Computed values

non-crystalline Al2SiO5, one Kr atom, at one cell's bottleneck, in a ring of 4 Al, 2 Si and 6 O atoms, centred 1.37 Å from the nearest atom of the undisturbed glass, closest contact Kr to Al 2.60 Å, at the transition state; r2SCAN+rVV10 (remark: a learned potential made the glass; bonds of the glass change); Bader charge of Kr -0.04 e; largest displacement of an atom of the glass 1.40 Å; strain energy of the glass 2.85 eV
organosilicate glass (SiCOH) with CH3/Si = 1 (Si22C22O33H66 model), one Kr atom, guest at the saddle point, in the migration bottleneck of one glass model, centred 1.63 Å from the nearest atom before gas insertion, tightest contact Kr to H 2.71 Å; r2SCAN+rVV10 (remark: the glass is a bond-switching model); Bader charge of Kr 0.00 e; largest displacement of an atom of the glass 1.28 Å; strain energy of the glass 0.21 eV